DFT results

Q: What does DFT (PBE) give for a two-dimensional structure of NiO (cell parameters taken from CuO)?
A: The D(E) averaged from about 0.4 eV below to about 0.4 eV above EF is 0.833 states/eV per atom, the spin polarization P close to the Fermi level is -45.79 % and the maximum local spin moment is 0.923 Bohr magnetons.

Task: estimate the DFT (PBEsol) result for ordered NiGe0.25Si0.75 [P2_1].
Answer: D(E) averaged from about 0.4 eV below to about 0.4 eV above EF 0.281 states/eV per atom

Task: estimate the DFT (PBEsol) result for W2Mo2GeSi7 [P4mm] (+1.2% (001) biaxial strain).
Answer: D(E) averaged from about 0.4 eV below to about 0.4 eV above EF 0.124 states/eV per atom

Q: What does PBE+D3(BJ) give for NbW3S5Se3 [Pm] (+0.75% (001) biaxial strain) (remark: doubtful)?
A: The D(E) averaged from about 0.4 eV below to about 0.4 eV above EF is 0.260 states/eV per atom.

Q: What does DFT (PBEsol) give for WSiC2 [P63mc]?
A: The D(E) averaged from about 0.4 eV below to about 0.4 eV above EF is 0.392 states/eV per atom.

Task: estimate the DFT (PBE) result for CrSi [P6_3/mmc] (ferromagnetic (11-20) sheets with alternating magnetization).
Answer: D(E) averaged from about 0.4 eV below to about 0.4 eV above EF 0.826 states/eV per atom, maximum local spin moment 1.375 Bohr magnetons and ΔE vs. ferromagnetic start 20.32 meV per Cr atom

Task: estimate the DFT (LDA) result for AuInSn [Amm2] (uniaxial strain ∥ [001]: +2%).
Answer: D(E) averaged from about 0.4 eV below to about 0.4 eV above EF 0.391 states/eV per atom

Q: What does DFT (LDA) give for Cu3Se2Te [P3m1]?
A: The D(E) averaged from about 0.4 eV below to about 0.4 eV above EF is 0.348 states/eV per atom.